First-principles data

Task: estimate the r²SCAN+D3(BJ) result for rhombohedral Y2N (R-3m, no. 166) (remark: without LO-TO splitting).
Answer: top zone-centre optical mode 382 cm⁻¹

Q: What does PET-OMat-S (machine-learned potential) give for Al4P2AsSb (P3m1) (remark: without LO-TO splitting)?
A: The top zone-centre optical mode is 421 cm⁻¹.